DFT results

At the r2SCAN-D4//ωB97X-D3(BJ) level, non-resonant production of the Sb⁺/O⁻ ion pair by electron impact on gaseous SbO (remark: not checked against measurements; an atom's spin-orbit lowering may be too small) shows a thermodynamic energy threshold E_thr at 0 K of 11.63 eV.
According to PBE0-D3(BJ)//ωB97X-D3(BJ), the gas-phase dissociative electron attachment e⁻ + Nb(NtBu)H3 → Nb(NtBu)H2⁻ + H (remark: not checked against measurements) has a thermodynamic energy threshold E_thr at 0 K of 1.85 eV.
According to r2SCAN-D4//ωB97X-D3(BJ), the gas-phase electron-impact dissociative ionization RuO₂Br₂ + e⁻ → Br⁺ + RuO₂Br + 2e⁻ (remark: not checked against measurements) has a thermodynamic energy threshold E_thr at 0 K of 13.95 eV.
At the PBE0-D3(BJ)//ωB97X-D3(BJ) level, the gas-phase ion-pair formation e⁻ + In(OiPr)2 → In(OiPr)⁻ + OiPr⁺ (rearranged) + e⁻ (remark: not checked against measurements) shows a thermodynamic energy threshold E_thr at 0 K of 6.59 eV.
At the CCSD(T)//ωB97X-D3(BJ) level, the gas-phase DI channel e⁻ + SiHF₂Br → 2e⁻ + SiHF₂⁺ + Br (remark: not checked against measurements) shows a thermodynamic energy threshold E_thr at 0 K of 12.57 eV.
According to r2SCAN-D4//ωB97X-D3(BJ), the gas-phase dissociative ionization e⁻ + GaH2(NHtBu) → GaH2 + NHtBu⁺ (rearranged) + 2 e⁻ (remark: not checked against measurements) has a thermodynamic energy threshold E_thr at 0 K of 8.56 eV.
According to PBE0-D3(BJ)//ωB97X-D3(BJ), the gas-phase ion-pair formation e⁻ + BBr3(PMe3) → BBr2(PMe3)⁺ + Br⁻ + e⁻ (remark: not checked against measurements) has a thermodynamic energy threshold E_thr at 0 K of 6.13 eV.
At the r2SCAN-D4//ωB97X-D3(BJ) level, the gas-phase dissociative ionization e⁻ + Ir(CO)(CNMe) → Ir(CNMe) + CO⁺ + 2 e⁻ (CNMe: methyl isocyanide) (remark: not checked against measurements) shows a thermodynamic energy threshold E_thr at 0 K of 16.37 eV.
According to ωB97M-V//ωB97X-D3(BJ), the gas-phase dissociative electron attachment e⁻ + BCpCl2 → BCl2 + Cp⁻ (remark: not checked against measurements) has a thermodynamic energy threshold E_thr at 0 K of 1.91 eV.
At the r2SCAN-D4//ωB97X-D3(BJ) level, the gas-phase dissociative ionization e⁻ + AlH3(PMe3) → AlH3⁺ + PMe3 + 2 e⁻ (remark: not checked against measurements) shows a thermodynamic energy threshold E_thr at 0 K of 11.41 eV.
At the r2SCAN-D4//ωB97X-D3(BJ) level, the gas-phase DI channel e⁻ + Al(CF₃)Cl → 2e⁻ + Al(CF₃)⁺ + Cl (remark: not checked against measurements) shows a thermodynamic energy threshold E_thr at 0 K of 12.18 eV.
According to r2SCAN-D4//ωB97X-D3(BJ), the gas-phase dissociative electron attachment e⁻ + Hf(OMe)4(AsH3) → Hf(OMe)3(AsH3)⁻ (rearranged) + OCH3 (remark: not checked against measurements) has a thermodynamic energy threshold E_thr at 0 K of 4.15 eV.
At the B2GP-PLYP-D3(BJ)//ωB97X-D3(BJ) level, the gas-phase dissociative electron attachment e⁻ + GaH → Ga + H⁻ (remark: not checked against measurements) shows a thermodynamic energy threshold E_thr at 0 K of 2.21 eV.
At the r2SCAN-D4//ωB97X-D3(BJ) level, the gas-phase dissociative electron attachment e⁻ + GeH2(SMe2) → GeH(SMe2) + H⁻ (remark: not checked against measurements) shows a thermodynamic energy threshold E_thr at 0 K of 2.20 eV.
At the r2SCAN-D4//ωB97X-D3(BJ) level, the gas-phase ion-pair dissociation e⁻ + VO₂Br → VO₂⁺ + Br⁻ + e⁻ (remark: not checked against measurements) shows a thermodynamic energy threshold E_thr at 0 K of 9.09 eV.
At the PBE0-D3(BJ)//ωB97X-D3(BJ) level, the gas-phase dissociative electron attachment e⁻ + RuCpCl → RuCp + Cl⁻ (remark: not checked against measurements) shows a thermodynamic energy threshold E_thr at 0 K of 1.37 eV.
At the B2GP-PLYP-D3(BJ)//ωB97X-D3(BJ) level, the gas-phase dissociative electron attachment e⁻ + AlMe2Br → AlMe2⁻ + Br (remark: not checked against measurements) shows a thermodynamic energy threshold E_thr at 0 K of 3.74 eV.
According to r2SCAN-D4//ωB97X-D3(BJ), the gas-phase ion-pair formation e⁻ + Cl2O → ClO⁺ + Cl⁻ + e⁻ (remark: not checked against measurements) has a thermodynamic energy threshold E_thr at 0 K of 8.43 eV.
According to r2SCAN-D4//ωB97X-D3(BJ), the I-loss channel forming AlCl⁻ in DEA to gaseous AlClI (remark: not checked against measurements) has a thermodynamic energy threshold E_thr at 0 K of 1.59 eV.
At the B2GP-PLYP-D3(BJ)//ωB97X-D3(BJ) level, the gas-phase dissociative electron attachment e⁻ + IrCp(CO)(N2) → Ir(CO)(N2)⁻ + Cp (remark: not checked against measurements) shows a thermodynamic energy threshold E_thr at 0 K of 1.83 eV.
At the CCSD(T)//ωB97X-D3(BJ) level, the reaction GeH₂F₂(g) + e⁻ → GeHF₂(g) + H⁻(g) (remark: not checked against measurements) shows a thermodynamic energy threshold E_thr at 0 K of 2.90 eV.
At the PBE0-D3(BJ)//ωB97X-D3(BJ) level, the gas-phase dissociative ionization e⁻ + InMe(NH2) → In(NH2)⁺ + CH3 + 2 e⁻ (remark: not checked against measurements) shows a thermodynamic energy threshold E_thr at 0 K of 8.63 eV.
According to PBE0-D3(BJ)//ωB97X-D3(BJ), the gas-phase dissociative ionization e⁻ + Ge(SiMe3)Cl3 → Ge(SiMe3)Cl2 + Cl⁺ + 2 e⁻ (remark: not checked against measurements) has a thermodynamic energy threshold E_thr at 0 K of 16.84 eV.
According to r2SCAN-D4//ωB97X-D3(BJ), the gas-phase ion-pair formation e⁻ + SnH3(vinyl) → SnH2(vinyl)⁺ + H⁻ + e⁻ (remark: not checked against measurements) has a thermodynamic energy threshold E_thr at 0 K of 9.48 eV.
At the r2SCAN-D4//ωB97X-D3(BJ) level, the gas-phase dissociative ionization e⁻ + Sn(NCO)4 → Sn(NCO)3 + NCO⁺ + 2 e⁻ (remark: not checked against measurements) shows a thermodynamic energy threshold E_thr at 0 K of 15.03 eV.
At the CCSD(T)//ωB97X-D3(BJ) level, the electron-induced heterolytic dissociation Si(SiH₃)F₃ → SiF₃⁻ + SiH₃⁺ in the gas phase (remark: not checked against measurements) shows a thermodynamic energy threshold E_thr at 0 K of 9.27 eV.
At the PBE0-D3(BJ)//ωB97X-D3(BJ) level, the gas-phase EI fragmentation Co(SiH₃)(CO)₃ + e⁻ → [Co(SiH₃)(CO)₂]⁺ (rearrangement ion) + CO + 2e⁻ (remark: not checked against measurements; the double hybrid and the other functionals disagree) shows a thermodynamic energy threshold E_thr at 0 K of 8.63 eV.
According to PBE0-D3(BJ)//ωB97X-D3(BJ), the gas-phase dissociative electron attachment e⁻ + ZnCl2(NHMe2) → ZnCl(NHMe2)⁻ (as loosely held pieces) + Cl (remark: not checked against measurements) has a thermodynamic energy threshold E_thr at 0 K of 2.94 eV.
At the PBE0-D3(BJ)//ωB97X-D3(BJ) level, the gas-phase ion-pair dissociation e⁻ + IrO₂(OH) → IrO(OH)⁺ + O⁻ + e⁻ (remark: not checked against measurements) shows a thermodynamic energy threshold E_thr at 0 K of 12.76 eV.
At the r2SCAN-D4//ωB97X-D3(BJ) level, the gas-phase electron-impact dissociative ionization e + Fe(CO)₂(NO) → Fe(CO)(NO)⁺ + CO + 2e (remark: not checked against measurements; a ground state's spin is unsure) shows a thermodynamic energy threshold E_thr at 0 K of 9.31 eV.
According to CCSD(T)//ωB97X-D3(BJ), the gas-phase DI channel e⁻ + IrO₃ → 2e⁻ + IrO₂⁺ + O (remark: not checked against measurements; spin-contaminated) has a thermodynamic energy threshold E_thr at 0 K of 14.51 eV.
At the ωB97M-V//ωB97X-D3(BJ) level, the gas-phase dissociative ionization e⁻ + CuCp(PMe3) → CuCp⁺ + PMe3 + 2 e⁻ (remark: not checked against measurements) shows a thermodynamic energy threshold E_thr at 0 K of 9.64 eV.